Computed values

GaAl3PNAs2 [Cm] by HSE12 => GaAl3N2As2–GaAl3P2As2 mixing energy (Cmm2 endmembers as reference) 27.08 meV/atom